Simulation summary

triclinic Be4Al5B11O28 (P1) was studied in DD-r2SCANH, where its calculated band gap equals 11.05 eV.
tetragonal TlCo2S2 (I4/mmm) (non-spin-polarized) was studied in r2SCAN, where its calculated band gap equals 0.00 eV.
hexagonal Cs2S2O6 (P63mc) was studied in HSE06, where its calculated band gap equals 6.96 eV.
Within GW (G0W0@r2SCAN), ZnSnCl6 (P312) (start: r²SCAN) is found to have a calculated band gap of 3.49 eV.
monoclinic Pb2CdO2I2 (C2/m) was studied in DD-r2SCANH with spin-orbit coupling, where its calculated band gap equals 3.26 eV.
trigonal Na2SrO2 (P-3m1) was studied in r2SCAN, where its calculated band gap equals 3.39 eV.
Within HSE06, orthorhombic Rb5TeCl3 (Cmcm) is found to have a calculated band gap of 2.42 eV.
Within HSE06, ZnAl2O4 spinel (Fd-3m) is found to have a calculated band gap of 5.99 eV.